Computed values

r2SCAN gives a sheet of MnP2SnSe4S2 a hole conductivity effective mass (directional harmonic mean) of 0.488 m_0 and a largest local spin magnetic moment μ_spin of 4.275 μ_B.